formula & symmetry & theory & remark & formation energy [eV per atom] \\
\hline
ordered ZnTe$_{0.75}$Se$_{0.25}$ & R$\bar{3}$m & PET-MAD-S 1.6+D3(BJ) (machine-learned potential) & - & -0.52 \\
CuIrS$_2$ & P2$_1$/m & SevenNet-0 (machine-learned potential) & - & -0.24 \\
GeSiW & P3$_2$12 & MS0 & - & 0.04 \\
Br$_5$RbSn$_2$ & I4/mcm & MS2 & doubtful: it includes the strain energy of another functional's geometry & -1.14 \\
Cu2HgSiS4 & I-42m & hybrid DFT (HSE06) & - & -0.51 \\
Ge$_4$MoRu$_3$ & R3 & LAK & doubtful: it includes the strain energy of another functional's geometry & -0.18 \\
BeCd$_4$Se$_5$ & I$\bar{4}$ & WC & doubtful: it includes the strain energy of another functional's geometry & -0.60 \\
CaV2B6 & Immm & DFT-PBEsol & - & -0.60 \\
AgAl & P4/mmm & MACE-MPA-0 (machine-learned potential) & - & -0.02 \\
AgAuBr$_4$Cu$_4$I$_4$ & Imm2 & DFT (r2SCAN) & - & -0.39 \\
Mg2AgGaSe4 & I-42m & hybrid DFT (HSE06) & - & -1.00 \\
Ca$_6$HfS$_3$Se$_5$ & Fmm2 & DFT-PBEsol & - & -1.95 \\
Al$_7$Ga$_2$W$_2$ & C2/m & optB86b-vdW & doubtful: it includes the strain energy of another functional's geometry & -0.06 \\
Au$_5$CaLa$_4$ & P4/mmm & optB88-vdW & doubtful: it includes the strain energy of another functional's geometry & -0.83 \\
Co$_2$MoSi$_3$Ti$_3$ & Amm2 & r2SCAN+rVV10 & - & -0.72 \\
GeNi$_4$SiSr$_2$ & P$\bar{3}$m1 & hybrid DFT (HSE06) & doubtful: it includes the strain energy of another functional's geometry & -0.45 \\
Ca$_6$GaZn$_5$ & Cmmm & r2SCAN+SOC & doubtful: it includes the strain energy of another functional's geometry & -0.27 \\
FrKI$_{2}$ & R-3m & DFT-PBEsol & - & -1.61 \\
Ba$_6$InMg$_2$ & Fmmm & r2SCAN+SOC & doubtful: it includes the strain energy of another functional's geometry & -0.17 \\
CoNi$_4$Rh$_4$ & I4/mmm & DFT (LDA) & doubtful: it includes the strain energy of another functional's geometry & 0.06 \\
CsRb3Cd2Sn2 & Pm & PET-MAD-S 1.6 (machine-learned potential) & - & -0.28 \\
ScHfTaO6 & P42nm & DFT (r2SCAN) & - & -3.56 \\
ordered GaP$_{0.8}$Sb$_{0.2}$ & Cm & hybrid DFT (HSE06) & - & -0.43 \\
AuLi$_2$Sn$_2$ & I4$_1$/amd & hybrid DFT (HSE06) & doubtful: it includes the strain energy of another functional's geometry & -0.46 \\
CI$_6$Si$_2$Y$_6$ & C2/m & r2SCAN+D3(BJ) & - & -1.45 \\
Al$_2$Ni$_4$ScZr & P$\bar{6}$m2 & vdW-DF-C09 & doubtful: it includes the strain energy of another functional's geometry & -0.63 \\
InRuSiZr$_6$ & P$\bar{6}$ & DFT-PBEsol & - & -0.48 \\
Ga$_2$In$_2$PdSr & Cmc2$_1$ & BLYP & doubtful: it includes the strain energy of another functional's geometry & -0.37 \\
AgAlNiTi$_3$ & I4/mmm & MACE-MPA-0 (machine-learned potential) & - & -0.18 \\
scandium digermanide & Cmcm & hybrid DFT (HSE06) & doubtful: it includes the strain energy of another functional's geometry & -0.59 \\
In3AsS2 & Immm & DFT (r2SCAN) & - & -0.50 \\
CFe$_2$GeSc & Cmcm & DFT (r2SCAN) & - & -0.28 \\